crystal, symmetry, theory, polycrystalline longitudinal sound velocity [km s⁻¹], S-wave velocity VS of the polycrystalline aggregate [km s⁻¹], elastic Debye temperature [K]
VUPa, P6₃/mmc, "PBE, from the elastic constants", 4.23, 2.60, 318
Be₂Ti₅B₄, Immm, "PBEsol, from the elastic constants", 9.47, 6.01, 889
CoFeO2(OH)2, P21/c, "r2SCAN+U, from the elastic constants", 8.25, 4.82, 809